r²SCAN+rVV10 predicts that the reaction GaCH3(g) + H* → GaH(CH3)* (insertion in a surface bond) at a surface Ge atom on (110) face of germanium capped with hydrogen atoms (1.36 nm² cell) has a length of the new Ga-Ge bond in the product of 2.47 Å and a length of the new Ga-H bond in the product of 1.55 Å.